When a dilute As impurity in GeMnSc in P-62m, hexagonal is calculated with DFT (r2SCAN) (remark: it replaces Ge; with a chemical potential of -1.44 eV for the replaced atom), the enthalpy of dissolution of the solute from its elemental form is -2.15 eV.